Within RPBE-D3//r²SCAN+rVV10, HCHO/α-cristobalite SiO₂(101), single-silanol density 4.9 nm⁻² (undissociated, 0.61 molecules/nm²) (remark: the same calculation in r2SCAN+rVV10 missed its lab check; at best metastable, as a reacted form is lower in r2SCAN+rVV10) is found to have an energy of adsorption, negative when adsorption is favorable of -0.44 eV. Hf(NH₂)Cl₄ on Hf/N-terminated HfN(100) was studied in rev-vdW-DF2 (remark: the program warned about an electronic state), where its intra-adsorbate N–H bond length equals 1.03 angstrom. Within transition-state theory on RPBE with r²SCAN+rVV10's prefactor, a single Ir adatom on bare CoSi2(111), ending in a Si-Co-Si trilayer (remark: the same calculation in r2SCAN+rVV10 missed its lab check on barriers) is found to have a single-path hopping rate in the most favorable direction at 25 °C of 2.7e-23 s⁻¹, a single-path hopping rate in the most favorable direction at 100 °C of 3.4e-16 s⁻¹, a single-path hopping rate in the most favorable direction at 250 °C of 4.1e-08 s⁻¹ and a single-path hopping rate in the most favorable direction at 400 °C of 0.0012 s⁻¹. Within PBE0-D3(BJ), the gas-phase reaction AlH3 + NH3 → AlH2(NH2) + H2 (remark: not checked against measurements; the barrier from the reactants' complex may be much higher) is found to have a Δ‡H (one step, 298 K, from separated reactants) of -10.7 kJ/mol and a ΔS^‡ of the elementary step at 298 K and 1 bar, vs. separated reactants of -133 J/(mol K). an isolated pair of neutral Si and Pt atoms (lowest electronic state found, relative to the separate atoms) was studied in scalar-relativistic CCSD(T) (remark: not checked against measurements), where its two-body interaction energy at 0.5 Å separation equals 1564.3 eV, its two-body interaction energy at 0.6 Å separation equals 865.9 eV, its two-body interaction energy at 0.7 Å separation equals 512.6 eV and its two-body interaction energy at 0.8 Å separation equals 315.2 eV. Within ωB97M(2)//PBE0-D3(BJ), the gas-phase reaction SeCl(NMe2) → SeCl + NMe2 (remark: not checked against measurements) is found to have a bond dissociation enthalpy at 298 K of 240.1 kJ/mol. the gas-phase ion-pair formation e⁻ + ZnEtCl → ZnCl⁻ + C2H5⁺ + e⁻ was studied in ωB97M-V//ωB97X-D3(BJ) (remark: not checked against measurements), where its 0 K thermochemical limit for the reaction equals 8.79 eV. Sn-substituted Pca2₁ HfO₂, 25% of cation sites (zero stress, one Hf₂₄Sn₈O₆₄ special quasirandom structure (SQS)) was studied in DFT (PBEsol), where its tr(ε^S)/3 (static, relative) equals 23.1, its low-frequency dielectric constant along [100], the long axis, at constant strain equals 19.1, its clamped static relative permittivity along b equals 24.4 and its ε_33^S (static, polar axis c) equals 25.8. Within r²SCAN+rVV10, the reaction Mo(acac)* + Hacac(g) → Mo(acac)2* + 0.5 H2(g) at the added Mo atom (originally bonded to 4 Mo) on Mo(110) carrying one adatom (in-plane supercell area: 1.75 nm2) (remark: not checked against measurements; a state may be metastable) is found to have an energy change on ligand uptake of -4.39 eV. Within B3LYP-D4/C-PCM, the third transition state in the aqueous cleavage of the Ge-Ge bond of Ge(GeH3)(OH)2-GeH3 (a cluster model of germanium) by H3PO4 (3 further explicit waters, etchant at 1 mol/L, associative path; at this point: 2 H transfers) is found to have an internuclear distance of the scissile Ge–Ge bond to the leaving group of 4.150 angstrom and an imag. freq. (abs. value) of 642 cm-1. A Ga atom (with a share of the trapped electrons; neighbours O at 1.91, 2.02 and 2.04 Å; nearest metal Zn at 2.63 Å; 1.41 Å from the defect) at an O vacancy holding one H (charge -1; as H on metal; the missing O was bonded to 2 Ga and 1 Zn; nearest metals Ga at 1.4 Å, Zn at 1.5 Å, Ga at 2.1 Å, Zn at 3.1 Å and Ga at 3.3 Å) in amorphous Ga-Zn mixed oxide with a molar Ga-to-Zn ratio of 2:1 was studied in LAK on r²SCAN geometries (remark: such values missed their lab check; a learned potential made the glass; metals trap two of the electrons, and in HSE06 such forms are almost never as stable as charge +1), where its ⁷¹Ga QCC (C_Q) equals -33.9 MHz and its quadrupolar asymmetry parameter η_Q equals 0.44. The etch step (*Si)GeH3 + H(g) → *Si• + GeH4(g) (H• breaking the last Ge-Si back bond, from the Ge side) on Si(111), with one H on each top Si atom (1.15 nm² cell) was studied in RPBE//r²SCAN+rVV10 (remark: r2SCAN+rVV10 missed its lab check on barriers; no saddle was found; semilocal DFT tends to lower or remove radicals' barriers), where its overall activation energy (maximum energy rise from any state to any later state, desorption included) equals 0.07 eV. Within rev-vdW-DF2, Ni in place of one Si atom 0.6 Å below the Ni-terminated δ-Ni2Si(100) surface (lattice parameters b < a < c) (remark: this method missed its lab check on pure metals) is found to have an energy of the impurity at this site relative to the same kind of site 3.5 Å deep (negative means more stable here) of 0.28 eV. Within LAK on r²SCAN geometries, an O atom (bonded to 1 In and 2 Ga; 3.37 Å from the defect) at an O vacancy (charge 0; the missing O was bonded to 4 Ga; nearest metals Ga at 1.3 Å, Ga at 1.6 Å, Ga at 2.3 Å, Ga at 2.3 Å and Ga at 3.4 Å) in amorphous In-Ga mixed oxide with a molar In-to-Ga ratio of 1:5 (remark: such values missed their lab check; a learned potential made the glass) is found to have a ¹⁷O C_Q of 6.68 MHz. Within ωB97M-V/SMD//B3LYP-D4, the aqueous cleavage of the Sn-O bond of Sn(OH)3-OIn(OH)2(H2O) (a cluster model of an oxide of In, Ga, Zn or Sn, such as IGZO or ITO) by HF with H3O⁺ (3 further explicit waters, etchant at 1 mol/L, its parts already together, a path on which the metal first binds the new group) (remark: this method missed its lab check; the metal has fewer neighbors than in many solids, so may react far more easily than its film; the metal may hold too few waters; ωB97M-V's barriers on metals are below measured ones; forms with a further bridge, which can be much lower, were left out) is found to have an electronic part (gas phase) of the Gibbs activation barrier at 25 °C of 72.1 kJ/mol, a continuum solvation contribution to the Gibbs energy of activation at 25 °C of -15.4 kJ/mol, a ZPE part of the Gibbs barrier (25 °C) of 0.5 kJ/mol, a thermal correction to ΔH‡ at 25 °C (ZPE not included) of 0.6 kJ/mol and a −TΔS contribution to ΔG‡ at 25 °C of -3.6 kJ/mol. An O atom (neighbours In at 2.06 Å (which has 6 O), In at 2.06 Å (6 O), In at 2.10 Å (6 O)) in am-In₂O₃ (pristine, quenched model 3) was studied in r²SCAN ΔSCF (remark: not checked against measurements; a learned potential made the glass), where its O 1s chemical shift in binding energy, referenced to the average of all O sites in the defect-free film equals -0.53 eV.